DFT results

We ran HSE on vacant O site near the boundary between non-crystalline SiO₂ and non-crystalline InGaZnO₄ (6.3 Å into the amorphous InGaZnO4 from interface 2, total charge 0, reaction: the O vacancy + H2 → 2 H on its cations) (remark: one path at one site in one model; an end point may not be fully relaxed; the products have a lower arrangement; not checked against measurements) and found that its EFS − E(site⁰) − E(H₂, gas) is 0.53 eV.
We ran r²SCAN+rVV10 with HSE06 band edges + a hydrogenic model with r²SCAN's band mass on a substitutional germanium impurity at the indium site in zinc blende InSb (under the most favourable growth conditions for the dopant, Δμ_Ge = 0 eV and Δμ_In = -0.41 eV relative to the elemental phases) (remark: an unsure finite-size correction; not checked against measurements) and found that its formation energy at the VBM for charge state 0 is 0.60 eV.
We ran r²SCAN on an O atom (bonded to 3 Ga; 2.73 Å from the defect) at interstitial H (charge +1; as a hydroxyl; nearest metals Ga at 2.3 Å, Ga at 2.4 Å, Ga at 2.4 Å, Ga at 2.8 Å and Ga at 3.0 Å) in a-Ga₂O₃ (remark: such values missed their lab check; a learned potential made the glass) and found that its C_Q(¹⁷O) is -3.57 MHz and its asymmetry parameter of the nuclear quadrupole interaction is 0.78.
We ran ωB97M-V//ωB97X-D3(BJ) on RhHF₂⁺ → RhF₂⁺ + H (gas phase) (remark: not checked against measurements) and found that its dissociation energy at 0 K is 2.00 eV.